Simulation summary

[r²SCAN+rVV10] film of beryllium oxide (10-10) (P63mc) on lead fluorobromide (001) (P4/nmm): work of separation = 0.474 J/m², shortest distance across = 2.58 Å, interface dipole = 0.0137 eV
[r²SCAN+rVV10] film of titanium disilicide (010) (Cmcm) on aluminum(100) (Fm-3m): work of separation = 2.78 J/m², shortest distance across = 2.65 Å, contact potential = -0.555 eV
[r²SCAN+rVV10] film of thallium(10-10) (P63/mmc) on bismuth oxyselenide (112) (I4/mmm) (remark: this method failed a lab check: work of separation): work of separation = 0.771 J/m²
[r²SCAN+rVV10] P63/mmc C(0001) on R-3m MgCN2(01-12) (remark: this method failed a lab check: work of separation): work of separation = 0.312 J/m²
[r²SCAN+rVV10] Fm-3m Xe(110) on F-43m BN(110): work of separation = 0.161 J/m², shortest distance across = 3.51 Å, interface dipole = -0.178 eV
[r²SCAN+rVV10] Fm-3m Pt(100) on Amm2 KNbO3(100), fit 2 (remark: this method failed a lab check: work of separation): work of separation = 0.635 J/m²
[r²SCAN+rVV10] film of tantalum nitride (10-10) (P-6m2) on alumina(100) (C2/m), coincidence cell 2 (remark: this method failed a lab check: work of separation): work of separation = 2.09 J/m²
[r²SCAN+rVV10] chromium(110)/lead fluoride (111) stack (remark: this method failed a lab check: a work of adhesion's change between two substrates): work of separation = 1.26 J/m², work of adhesion (at most twice the metal's surface energy) = 1.26 J/m², contact angle = 127 degrees
[r²SCAN+rVV10] I-42m Cu2CdSiTe4(103) on F-43m AlSb(110), fit 2: work of separation = 0.568 J/m², shortest distance across = 2.52 Å, interface dipole = 0.202 eV
[r²SCAN+rVV10] Fm-3m Ag(111) on I-42m Ag2BaGeS4(110), fit 3 (remark: this method failed a lab check: work of separation): work of separation = 1.02 J/m²
[r²SCAN+rVV10] film of Mg2NF(101) (I41/amd) on RbLuSe2(0001) (R-3m): work of separation = 0.196 J/m², shortest distance across = 2.92 Å, interface dipole = 0.433 eV
[r²SCAN+rVV10] film of potassium hexafluorosilicate (111) (Fm-3m) on MgPdF6(0001) (R-3): work of separation = 0.525 J/m², shortest distance across = 2.05 Å, interface dipole = -2.49 eV